Computed values

## Mn impurity at the fcc Cu Σ9 (114)[1-10] symmetric tilt GB, substitutional at Cu site, 3.69 solute atoms/nm²
PBEsol + Landauer transport results
remark: the same calculation in r2SCAN missed its lab check on pure metals' clean boundaries; a lower structure may exist; what a magnetic solute adds depends strongly on the functional; may not be converged
specific resistance of the spin-up channel: 0.293 fΩ m²
spin-down areal resistance: 0.690 fΩ m²

## Co at the Σ5 (310)[001] symmetric tilt grain boundary in fcc Rh, substituting for Rh, 4.38 solute atoms per nm²
LDA + Landauer transport results
remark: the same calculation in r2SCAN missed its lab check on pure metals' clean boundaries; the solute changed the boundary's structure; the functionals differ widely on the added resistance; what a magnetic solute adds depends strongly on the functional; may not be converged
specific resistance of the spin-up channel: 1.01 fΩ m²
spin-down areal resistance: 0.970 fΩ m²

## Σ3 [1-10] asymmetric tilt grain boundary joining (552) and (112) grain faces in CsCl-type RuAl
LDA + Landauer transport results
remark: the same calculation in r2SCAN missed its lab check on pure metals' clean boundaries; its magnetic state is unsure
specific resistance of the spin-up channel: 3.01 fΩ m²
spin-down areal resistance: 3.01 fΩ m²